Computed values

With r2SCAN meta-GGA, we obtain for the SrFeTeO6(111) surface (C2) (terminated by 2 O, with Fe beneath and, on the other side, terminated by 2 O, with Te beneath) a mean specific surface energy of 0.81 J m-2 and an average isotropic surface stress (positive = tensile) of 1.1 N/m. With r2SCAN meta-GGA, we obtain for the (001) surface of BiF3 (Pnma) (ending in 2 F over F, from the bulk band edges) an EA of 2.28 eV. Calculations on Li_i in γ-tellurium(IV) oxide (in the growth that favours it most) with r2SCAN with HSE06 band edges (remark: further charges may be stable) yield a formation energy in the +1 charge state with the Fermi level at the valence band maximum of -1.33 eV and a formation energy in the 0 charge state with the Fermi level at the valence band maximum of 2.00 eV. With r2SCAN meta-GGA, we obtain for the Te_Sb-Zn_Ga associate in gallium(III) antimonide-I a lowest energy found relative to the nearest-neighbour configuration for defects 5.09 Å apart in charge state 0 of 0.23 eV. Calculations on the Sn2OF2(010) surface (C2/m) (Sn-terminated, with 2 F beneath) with r2SCAN+rVV10 yield a scalar surface stress ½ Tr f (positive if tensile) of -0.2 N/m. Calculations on PdTeICl (P-1) with r2SCAN+rVV10 yield an exfoliation energy of 18.4 meV/Å^2, an energy of exfoliation of 66 meV per atom and an IE (monolayer) of 6.49 eV. Calculations on La_Sr in Sr2InTaO6 (I4/m) with r2SCAN with HSE06 band edges (remark: further charges may be stable; The perfect crystal gains by a distortion that a defect or a carrier set off in another calculation, so it is probably unstable at 0 K, and these numbers are for the undistorted form) yield a transition level ε(-/+) measured from the VBM of 4.90 eV and a transition level ε(-/+) measured down from the CBM of 1.00 eV. With r2SCAN meta-GGA, we obtain for a dilute Mn solute in La2Ni2In (Pbam) (remark: it replaces In) a heat of solution ΔH_sol at the solubility limit of 0.54 eV, a change in volume on solute incorporation of -3.5 Å³ per solute atom and a μ_solute of 4.3 μB.